First-principles data

With GGA-PBE, we obtain for TiTaSi4 [F222] a density of states within about 0.4 eV of the Fermi energy of 0.269 states/eV per atom.
Calculations on VTa4TiC4 [C2/m] with PET-OMAD-S (machine-learned potential) yield a polycrystalline shear modulus in the Voigt-Reuss-Hill approximation of 129.4 GPa and a Young's modulus (Voigt–Reuss–Hill average) of 328.2 GPa.
Calculations on a 2D form of HfSSe [C2/m] (3-layer) with optB88-vdW yield a calculated bandgap of 0.82 eV.
Calculations on Al2ScYN4 [R-3m] with HSE06 yield a calculated width of the largest electronic gap close to E_F of 1.628 eV and a calculated electronic gap between occupied and empty levels of 1.628 eV.
Calculations on the (11-20) surface of Ga2CO [P3m1] (slab thickness = 6.7 Å) with BLYP (remark: doubtful) yield a density of states within about 0.2 eV of the Fermi energy of 0.088 states/eV per atom.
With HSE06, we obtain for In4SbAs3 [P-43m] a calculated bandgap of 0.24 eV.
Calculations on tin-site bismuth (Bi_Sn) in SnK2As2 [C2/c] (1 of 6 replaced) with r²SCAN yield an a of 10.09 Å, a unit cell dimension b of 13.54 Å, a c-axis length of 6.993 Å, an average distance from the impurity site to the 4 nearest atoms of 2.801 Å and a change in cell volume per atom of 1.376 %.
Calculations on W2InCuO8 [C2/c] with GGA-PBEsol yield an average distance from In to its 6 nearest neighbors of 2.158 Å.
With GGA-PBEsol, we obtain for NbTaO5 [P2/m] an average volume per atom of 17.3 Å³ per atom.
Calculations on the (1 1 0) surface of B1 PbS (slab thickness = 10.4 Å) with GGA-PBEsol (remark: doubtful) yield a work function of 4.34 eV. As measured, PbS (Fm-3m) has a work function of 4.8 eV.
With GGA-PBEsol, we obtain for the (10-10) surface of 2H-SiGe (H-terminated 10.1 Å slab) an electron affinity χ of 3.63 eV.
With SevenNet-0 (machine-learned potential), we obtain for LaBC [I4mm] an energy relative to the composition-weighted average of LaC2 and LaB2 in their I4/mmm forms of -21.75 meV/atom.
Calculations on phosphorus-site silicon (Si_P) in InPS4 [I-4] (1 of 8 replaced) with LDA yield an a of 5.485 Å, a c-axis length of 8.996 Å, an average distance from the impurity site to the 4 nearest atoms of 2.112 Å and a change in cell volume per atom of -0.133 %.
With GGA-PBEsol, we obtain for the (0 0 1) surface of Al2Sc3N5 [Immm] (slab thickness = 15.2 Å) a surface energy γ of 2.77 J/m^2.
With revPBE+D3, we obtain for indium-site germanium (Ge_In) (next to 1 Bi and 3 Sb) in In3SbBi2 [P3m1] (with 8.33% germanium) a density of states within about 0.4 eV of the Fermi energy of 0.147 states/eV per atom.
Calculations on FeO [P42/mmc] with GGA-PBEsol (remark: not the ground state) yield an a of 2.735 Å, a c-axis length of 5.198 Å, a calculated density of 6.137 g cm⁻³, an average nearest-neighbor distance of 1.886 Å and a minimum nearest-neighbour distance of 1.886 Å. Experimentally, FeO (wuestite, Fm-3m) has a density of 6 g/cm³.
Calculations on AlB3P4 [P-43m] with GGA-PBE yield an average volume per atom of 13.9 Å³ per atom.
Calculations on neutral interstitial boron (B_i) in MoWB [P3m1] (27-site supercell) with GGA-PBEsol yield a density of states within about 0.4 eV of the Fermi energy of 0.415 states/eV per atom.
With GGA-PBEsol, we obtain for NbTiZr2N4 [C2/m] (remark: doubtful: it includes the strain energy of another functional's geometry) a formation energy from the elements of -1.97 eV/atom.
With HSE06@PBE, we obtain for PbSnO2 [P21/m] a calculated smallest direct gap of 2.747 eV.
Calculations on Pt3PdSr2 [R-3m] with GGA-PBEsol yield an average volume per atom of 19.5 Å³ per atom.
Calculations on bismuth-site lead (Pb_Bi) (site 3 of 4) in a sheet of SnGeBi4Se8 (with 25% lead) with LDA (remark: doubtful) yield a work function of 5.71 eV.
With GGA-PBEsol, we obtain for the (1 1 0) surface of c-Si (H-terminated 5.8 Å slab) a surface energy referenced to the bulk and molecular H2 of 0.178 J/m^2.
Calculations on the (0 1 0) surface of Al2GaP3 [Imm2] (slab thickness = 17.4 Å) with GGA-PBEsol yield an average nearest-neighbor distance of 2.350 Å, a distance between the top and bottom atomic planes of the slab of 15.86 Å and a minimum nearest-neighbour distance of 2.320 Å.